Computed values

gas-phase dissociative electron attachment e⁻ + SiCl(OMe)3 → Si(OMe)3 + Cl⁻ by CCSD(T)//ωB97X-D3(BJ) (remark: not checked against measurements) → thermochemical threshold at 0 K 1.66 eV
wurtzite GaN, Si_Ga–Fe_Ga pair, charge +1, spin 5/2, about C1 symmetry, nucleus: Ga with 4 N at 1.95 Å, 3.2 Å from the atom with the most spin by DFT-HSE06 (remark: the isotropic part lacks core polarization) → ⁶⁹Ga A-tensor eigenvalue of least magnitude 5.26 MHz, intermediate-magnitude principal value of the ⁶⁹Ga hyperfine tensor 6.05 MHz, principal value of A(⁶⁹Ga) with the greatest magnitude 8.77 MHz
the reaction SiBr2I2* → SiBrI2* + Br* on Si-terminated Mo5Si3(110) by optB88-vdW//rev-vdW-DF2 (remark: the same calculation in rev-vdW-DF2 missed its lab check; a much lower path may exist; DFT didn't follow the whole path) → forward barrier E_a,fwd, referenced to the adsorbed reactant 1.57 eV, saddle-point energy with respect to the gaseous reactant -0.87 eV
silicon (111) capped with CH3, one group per top silicon atom, one impact of a neutral 25 eV Ar atom, incident along the normal, on a line that passes 1.03 Å from H 2.3 Å above the top and 1.30 Å from H 2.3 Å above the top, slab at 0 K by r2SCAN+rVV10 on r2SCAN geometries (remark: not checked against measurements; a longer run might end differently; one trajectory, not a mean) → irreversible energy change: relaxed slab with the Ar and all ejecta at rest, over the untouched slab and the free projectile 6.60 eV
amorphous In-Zn-O with In:Zn = 1:5, Zn atom (bonded to 4 O; to 5 O without the defect; 2.55 Å from the defect) at an O vacancy holding one H (charge +1; as H on metal; the missing O was bonded to 4 Zn; nearest metals Zn at 1.9 Å, Zn at 2.0 Å, Zn at 2.0 Å, Zn at 2.6 Å and In at 3.0 Å) by DFT-r2SCAN (remark: such values missed their lab check; a learned potential made the glass) → ⁶⁷Zn NMR quadrupolar coupling parameter C_Q -19.4 MHz, asymmetry parameter η of the electric field gradient tensor 0.85
product complex of the gas-phase ligand exchange Ir(acac)(cod) + AlI3 → Ir(cod)I + Al(acac)I2, singlet; acac: acetylacetonate, cod: 1,5-cyclooctadiene by ωB97X-D3(BJ) → length of the Ir–O bond that is cleaved in the reaction 3.46 Å, iridium-oxygen bond order from Mayer analysis for the bond that the reaction breaks 0.00, length of the Al–I bond that is cleaved in the reaction 3.12 Å, aluminum-iodine bond order from Mayer analysis for the bond that the reaction breaks 0.21, d(Ir–I) for the bond formed by the reaction 2.60 Å, Ir–I Mayer BO (bond made in the reaction) 0.78
α-cristobalite SiO2(101) with 4.9 single silanols per nm², band of the antisymmetric W-F stretch of F bonded to W (mixed with the motion of the slab's own bonds; the higher in wavenumber of 2 such; 2 modes per cell) at the reacting site after the step O-SiMe3* + WF6 → O-WF5* + SiMe3F (earlier: SiMe3(NMe2) binds at O-H and loses NMe2 as HNMe2), 1.6 nm² cell by r2SCAN+rVV10 (remark: the product may have lower forms; less sure, as it couples to atoms that were held) → band composition (share of the assigned motion) 57 %
gaseous Pt(CO)2(SMe2), name: dicarbonyl(dimethyl sulfide)platinum by G0W0@ωB97X-D3(BJ)//ωB97X-D3(BJ) (remark: not checked against measurements) → IE of occupied level 13, numbered from the top with degenerate levels merged 16.0 eV, IE of occupied level 14, numbered from the top with degenerate levels merged 16.0 eV, IE of occupied level 15, numbered from the top with degenerate levels merged 16.3 eV, IE of occupied level 16, numbered from the top with degenerate levels merged 18.4 eV, IE of occupied level 17, numbered from the top with degenerate levels merged 18.7 eV, IE of occupied level 18, numbered from the top with degenerate levels merged 20.5 eV